Computed values

With MACE-MPA-0 (machine-learned potential), we obtain for CGeOSSi (Cc, No. 9) a polycrystalline transverse sound velocity of 3.206 km/s and a θ_D from the mean sound velocity of 409.4 K.
With PBE+D3(BJ), we obtain for a sheet of Mo2Se3Te (Cm) (2 layers) a cleavage energy E_cl of 0.60 J/m^2.